Calculated properties

r2SCAN gives TiCo2NiSi2 [P21/m] a lattice constant a of 5.620 Å, a lattice constant b of 3.624 Å and a lattice constant c of 6.913 Å.

r2SCAN+D3(BJ) predicts that a bismuth-on-platinum substitution (Bi_Pt) (site 1 of 2) in VPt3S8 [P-3m1] (1 in 9) has a lattice constant a of 3.518 Å, a lattice constant c of 21.39 Å, a mean distance from the doped site to its 6 nearest neighbours of 2.643 Å and a change in volume per atom of 3.819 %.